Simulation summary

Pd₂Au₅Ag (Pbam), neutral vacancy on the Au sublattice (VAu) (site 2 of 3), 32-atom cell by r2SCAN+rVV10 => density of states within about 0.4 eV of the Fermi level 0.350 states/eV per atom
LaFe₂Ga₉ (P6/mmm) by WC => density of states within about 0.4 eV of the Fermi level 0.471 states/eV per atom
In2Te3 (R-3c) by WC (remark: doubtful) => density of states within about 0.4 eV of the Fermi level 0.300 states/eV per atom
Nb₆Al₇ (R-3m) by PBEsol => density of states within about 0.4 eV of the Fermi level 0.592 states/eV per atom